{"formula": "gas-phase abstraction Al(N(CH3)2)3 + Br → Al(CH3NCH2)(N(CH3)2)2 + HBr", "xc": "PBE0-D3(BJ)//ωB97X-D3(BJ)", "enthalpy of reaction at 298 K [kJ/mol]": 6.7}
{"formula": "bimolecular gas-phase exchange Ni(CH2CHCH2)2 + SiCl(CH3)3 → Ni(CH2CHCH2)Cl + Si(CH2CHCH2)(CH3)3", "xc": "PBE0-D3(BJ)//ωB97X-D3(BJ)", "remark": "not checked against measurements", "enthalpy of reaction at 298 K [kJ/mol]": 86.5}
{"formula": "bimolecular gas-phase exchange TiHF3 + SiH4 → TiH2F2 + SiH3F", "xc": "PBE0-D3(BJ)//ωB97X-D3(BJ)", "remark": "not checked against measurements", "enthalpy of reaction at 298 K [kJ/mol]": 99.7}
{"formula": "the gas-phase ligand exchange MoI4 + SiH3N(CH3)2 → Mo(N(CH3)2)I3 + SiH3I", "xc": "r²SCAN-D4//ωB97X-D3(BJ)", "remark": "not checked against measurements", "enthalpy of reaction at 298 K [kJ/mol]": -9.0}
{"formula": "bimolecular gas-phase exchange TaH2(CH3O)3 + BH3 → TaH3(CH3O)2 + BH2OCH3", "xc": "PBE0-D3(BJ)//ωB97X-D3(BJ)", "remark": "not checked against measurements", "enthalpy of reaction at 298 K [kJ/mol]": -15.0}
{"formula": "the gas-phase oxidative addition IrCp + CH3OH → IrH(CH3O)Cp", "xc": "CCSD(T)//ωB97X-D3(BJ)", "remark": "the same calculation in ωB97M-V missed its lab check on transition metals' reaction enthalpies; strong spin-orbit coupling is left out", "enthalpy of reaction at 298 K [kJ/mol]": -292.5}
{"formula": "the gas-phase abstraction Sc(acac)3 + OH → Sc(CH3C(O)CHC(CH2)O)(acac)2 + H2O", "case": "acac: acetylacetonate", "xc": "PBE0-D3(BJ)//ωB97X-D3(BJ)", "remark": "the same calculation in ωB97M-V missed its lab check on transition metals' reaction enthalpies", "enthalpy of reaction at 298 K [kJ/mol]": -99.2}
{"formula": "gas-phase proton-transfer reaction GaF3 + HBr → GaBrF2 + HF", "xc": "ωB97M-V//ωB97X-D3(BJ)", "enthalpy of reaction at 298 K [kJ/mol]": -44.5, "Gibbs free energy of reaction at 100 °C and 1 bar [kJ/mol]": -46.8, "Gibbs free energy of reaction at 200 °C and 1 bar [kJ/mol]": -47.4, "Gibbs free energy of reaction at 300 °C and 1 bar [kJ/mol]": -48.0, "Gibbs free energy of reaction at 400 °C and 1 bar [kJ/mol]": -48.6}
{"formula": "the gas-phase ligand exchange TaCl5 + Ga(CH3)3 → Ta(CH3)Cl4 + Ga(CH3)2Cl", "xc": "r²SCAN-D4//ωB97X-D3(BJ)", "remark": "not checked against measurements", "enthalpy of reaction at 298 K [kJ/mol]": -18.9}
{"formula": "bimolecular gas-phase exchange SiF4 + SiH2I2 → SiF3I + SiH2FI", "xc": "r²SCAN-D4//ωB97X-D3(BJ)", "remark": "not checked against measurements", "enthalpy of reaction at 298 K [kJ/mol]": 25.8}
{"formula": "the gas-phase silylation Al(CH3)2Cl + Si2Cl6 → Al(SiCl3)(CH3)Cl + SiCl3CH3", "xc": "CCSD(T)//ωB97X-D3(BJ)", "remark": "not checked against measurements", "enthalpy of reaction at 298 K [kJ/mol]": -23.4}
{"formula": "the gas-phase insertion ZrCl4 + SiHCl → Zr(SiHCl2)Cl3", "xc": "CCSD(T)//ωB97X-D3(BJ)", "remark": "the same calculation in ωB97M-V missed its lab check on transition metals' reaction enthalpies; the bond is only partly broken in the product", "enthalpy of reaction at 298 K [kJ/mol]": -88.1}
{"formula": "gas-phase protolysis Ir(EtCp)(CO)2 + HCl → IrCl(CO)2 + EtCpH", "case": "EtCpH: 1-ethylcyclopentadiene", "xc": "PW6B95-D3(BJ)//ωB97X-D3(BJ)", "remark": "the same calculation in ωB97M-V missed its lab check on transition metals' reaction enthalpies", "enthalpy of reaction at 298 K [kJ/mol]": 101.2}
{"formula": "gas-phase oxidative addition TaHCp2 + Si2H6 → TaH(SiH3)2Cp2", "xc": "PW6B95-D3(BJ)//ωB97X-D3(BJ)", "remark": "the same calculation in ωB97M-V missed its lab check on transition metals' reaction enthalpies; strong spin-orbit coupling is left out", "enthalpy of reaction at 298 K [kJ/mol]": -194.7}
{"formula": "gas-phase conversion of InF3 to In(SiHCl2)F2 via silylation by SiH2Cl2 with release of HF", "xc": "ωB97M-V//ωB97X-D3(BJ)", "remark": "not checked against measurements", "enthalpy of reaction at 298 K [kJ/mol]": -2.3, "Gibbs free energy of reaction at 100 °C and 1 bar [kJ/mol]": 1.9, "Gibbs free energy of reaction at 200 °C and 1 bar [kJ/mol]": 3.7, "Gibbs free energy of reaction at 300 °C and 1 bar [kJ/mol]": 5.5, "Gibbs free energy of reaction at 400 °C and 1 bar [kJ/mol]": 7.4}
{"formula": "vapor-phase conversion of TiI4 to Ti(CH3C(O)O)I3 by protonolysis with CH3C(O)OH (byproduct HI)", "xc": "PBE0-D3(BJ)//ωB97X-D3(BJ)", "remark": "the same calculation in ωB97M-V missed its lab check on transition metals' reaction enthalpies", "enthalpy of reaction at 298 K [kJ/mol]": 8.0}
{"formula": "bimolecular gas-phase exchange TaF5 + In(CH3)3 → Ta(CH3)F4 + In(CH3)2F", "xc": "ωB97M-V//ωB97X-D3(BJ)", "remark": "not checked against measurements", "enthalpy of reaction at 298 K [kJ/mol]": 45.5, "Gibbs free energy of reaction at 100 °C and 1 bar [kJ/mol]": 42.8, "Gibbs free energy of reaction at 200 °C and 1 bar [kJ/mol]": 42.0, "Gibbs free energy of reaction at 300 °C and 1 bar [kJ/mol]": 41.1, "Gibbs free energy of reaction at 400 °C and 1 bar [kJ/mol]": 40.2}
{"formula": "formation of V(N(CH3)2)3(SiH3) and HN(CH3)2 from V(N(CH3)2)4 and SiH4 in the gas phase", "xc": "PBE0-D3(BJ)//ωB97X-D3(BJ)", "remark": "not checked against measurements", "enthalpy of reaction at 298 K [kJ/mol]": 71.4}
{"formula": "vapor-phase SiHCl insertion into a bond of SiCl(CH3)3 producing CH3SiHClSiCl(CH3)CH3", "xc": "r²SCAN-D4//ωB97X-D3(BJ)", "enthalpy of reaction at 298 K [kJ/mol]": -202.7}
{"formula": "gas-phase proton-transfer reaction Ta(OH)Cl4 + H2O → Ta(OH)2Cl3 + HCl", "xc": "PBE0-D3(BJ)//ωB97X-D3(BJ)", "remark": "the same calculation in ωB97M-V missed its lab check on transition metals' reaction enthalpies", "enthalpy of reaction at 298 K [kJ/mol]": 3.1}
{"formula": "gas-phase protolysis Cu(hfac)(cod) + CH3OH → Cu(CH3O)(cod) + Hhfac", "case": "Hhfac: hexafluoroacetylacetone (enol), cod: 1,5-cyclooctadiene, hfac: hexafluoroacetylacetonate", "xc": "PW6B95-D3(BJ)//ωB97X-D3(BJ)", "remark": "the same calculation in ωB97M-V missed its lab check on transition metals' reaction enthalpies", "enthalpy of reaction at 298 K [kJ/mol]": 147.6}
{"formula": "gas-phase abstraction Si(CH3)3(N(CH3)2) + CF3 → Si(CH2)(CH3)2(N(CH3)2) + CHF3", "xc": "ωB97M-V//ωB97X-D3(BJ)", "enthalpy of reaction at 298 K [kJ/mol]": -21.5, "Gibbs free energy of reaction at 100 °C and 1 bar [kJ/mol]": -22.3, "Gibbs free energy of reaction at 200 °C and 1 bar [kJ/mol]": -22.4, "Gibbs free energy of reaction at 300 °C and 1 bar [kJ/mol]": -22.4, "Gibbs free energy of reaction at 400 °C and 1 bar [kJ/mol]": -22.5}
{"formula": "the gas-phase oxidative addition Ru(C2H5)Cp(CO) + HBr → RuH(C2H5)CpBr(CO)", "xc": "PW6B95-D3(BJ)//ωB97X-D3(BJ)", "remark": "the same calculation in ωB97M-V missed its lab check on transition metals' reaction enthalpies; a species has a lower, rearranged form", "enthalpy of reaction at 298 K [kJ/mol]": -58.5}
{"formula": "the gas-phase protolysis Pt(acac)2 + HN(CH3)2 → Pt(N(CH3)2)(acac) + Hacac", "case": "Hacac: acetylacetone (enol), acac: acetylacetonate", "xc": "ωB97M-V//ωB97X-D3(BJ)", "remark": "this method missed its lab check on transition metals' reaction enthalpies; a species has a lower, rearranged form", "enthalpy of reaction at 298 K [kJ/mol]": 145.3, "Gibbs free energy of reaction at 100 °C and 1 bar [kJ/mol]": 131.7, "Gibbs free energy of reaction at 200 °C and 1 bar [kJ/mol]": 127.9, "Gibbs free energy of reaction at 300 °C and 1 bar [kJ/mol]": 124.1, "Gibbs free energy of reaction at 400 °C and 1 bar [kJ/mol]": 120.3}
{"formula": "gas-phase ligand exchange Mo((CH3)3CN)2(N(CH3)2)2 + SiH2Cl2 → Mo((CH3)3CN)2(N(CH3)2)Cl + SiH2ClN(CH3)2", "xc": "r²SCAN-D4//ωB97X-D3(BJ)", "remark": "not checked against measurements", "enthalpy of reaction at 298 K [kJ/mol]": -56.0}
{"formula": "homogeneous gas reaction Al(C2H5)3 + NH2 → Al(CH3CH)(C2H5)2 + NH3 (abstraction route)", "xc": "r²SCAN-D4//ωB97X-D3(BJ)", "enthalpy of reaction at 298 K [kJ/mol]": -63.5}
{"formula": "Pt(CH3)2(cod)(g) + SiH(CH3)3(g) → PtH(CH3)(cod)(g) + Si(CH3)4(g)", "case": "cod: 1,5-cyclooctadiene", "xc": "PW6B95-D3(BJ)//ωB97X-D3(BJ)", "remark": "not checked against measurements", "enthalpy of reaction at 298 K [kJ/mol]": -39.7}
{"formula": "bimolecular gas-phase exchange Hf(C2H5)F3 + Zn(C2H5)2 → Hf(C2H5)2F2 + Zn(C2H5)F", "xc": "r²SCAN-D4//ωB97X-D3(BJ)", "remark": "not checked against measurements", "enthalpy of reaction at 298 K [kJ/mol]": 113.2}
{"formula": "vapor-phase conversion of RuF5 to Ru(N(CH3)2)F4 by protonolysis with HN(CH3)2 (byproduct HF)", "xc": "PW6B95-D3(BJ)//ωB97X-D3(BJ)", "remark": "the same calculation in ωB97M-V missed its lab check on transition metals' reaction enthalpies", "enthalpy of reaction at 298 K [kJ/mol]": -157.1}
{"formula": "the gas-phase ligand exchange Al(CH3)2Cl + Si(CH3)3(N(CH3)2) → Al(N(CH3)2)(CH3)Cl + Si(CH3)4", "xc": "ωB97M-V//ωB97X-D3(BJ)", "remark": "not checked against measurements", "enthalpy of reaction at 298 K [kJ/mol]": -34.9, "Gibbs free energy of reaction at 100 °C and 1 bar [kJ/mol]": -24.1, "Gibbs free energy of reaction at 200 °C and 1 bar [kJ/mol]": -21.9, "Gibbs free energy of reaction at 300 °C and 1 bar [kJ/mol]": -19.7, "Gibbs free energy of reaction at 400 °C and 1 bar [kJ/mol]": -17.6}
{"formula": "the gas-phase oxygen transfer NiCl2 + N2O → NiOCl2 + N2", "xc": "PBE0-D3(BJ)//ωB97X-D3(BJ)", "remark": "the same calculation in ωB97M-V missed its lab check on transition metals' reaction enthalpies", "enthalpy of reaction at 298 K [kJ/mol]": 96.0}
{"formula": "the gas-phase ligand exchange Mo(CH2CHCH2)Cp(CO)2 + AlH(CH3)2 → MoHCp(CO)2 + Al(CH2CHCH2)(CH3)2", "xc": "r²SCAN-D4//ωB97X-D3(BJ)", "remark": "not checked against measurements", "enthalpy of reaction at 298 K [kJ/mol]": 127.6}